Crystal	Case	Theory	Remark	Result
interstitial Mg impurity in a-Si:H with hydrogen concentration of 10 at.%	q = 0, average of the lowest-energy sites of the cells	DD-PBE0 on r²SCAN geometries	not checked against measurements; a learned potential made the glass	solution energy relative to a free Mg atom -1.86 eV
an extra Al atom in amorphous In2O3	charge +3, Fermi level at mid-gap, mean over cells' lowest sites	PBEsol on r²SCAN geometries	not checked against measurements; a learned potential made the glass	dissolution energy relative to bulk Al -7.38 eV; solution energy relative to a free Al atom -11.19 eV